DFT (PBE) predicts that tetra-auricupride (CuAu) (remark: doubtful) has a mean Fermi velocity of 9.115 10⁵ m/s.
DFT (PBE) gives MgZnIn4O8 (space group F-43m) a lowest optical phonon at the zone centre (negative if imaginary) of 79.44 cm⁻¹, a mean electronic relative permittivity of 4.409, a long-wavelength refractive index (mean over directions) of 2.100 and a birefringence (extraordinary less ordinary index) of 0.000.